Computed values

tetragonal Ti<sub>4</sub>PdHg [P4/mmm] (constrained to the Zr<sub>4</sub>PdHg lattice) was studied in TM, where its electronic DOS in a window of about ±0.2 eV centered on the Fermi energy equals 1.004 states/eV per atom. Within SOGGA, tetragonal MgScAu<sub>2</sub> [P4/mmm] is found to have an electronic DOS in a window of about ±0.2 eV centered on the Fermi energy of 0.469 states/eV per atom, an average Fermi velocity of 7.277 10⁵ m/s, a G<sub>H</sub> of 37.09 GPa, an E<sub>VRH</sub> of 99.07 GPa, a directionally averaged bare plasma frequency of 6.442 eV and a ħω_p,ab of 6.225 eV.